InGaZnO4 (amorphous, surface OH: 6.9 nm⁻²), band of the symmetric C-H stretch of CH2 bonded to C and Zn (one mode per cell) at the reacting site before the step O-H* + O-ZnEt* → (O)2Zn* + C2H6 (earlier: ZnEt2 binds at O-H and loses Et as C2H6), 1.2 nm² cell by PBEsol (remark: not checked against measurements; one small patch, and a learned potential made the glass) => infrared intensity I⊥ (per cell, field perpendicular to the surface plane) 6.1 km/mol
bixbyite In2O3, Tc-on-In substitution, charge +3, spin 1/2, on the In site with 6 O at a mean 2.19 Å, about C2 symmetry, nucleus: In with 5 O at 2.12 to 2.18 Å, 3.49 Å from the atom with the most spin, mean of 2 alike by HSE06 (remark: the isotropic part lacks core polarization) => indium-115 isotropic HFC constant 32.4 MHz, axial component of the ¹¹⁵In hyperfine tensor, (A∥ − a_iso)/2 1.11 MHz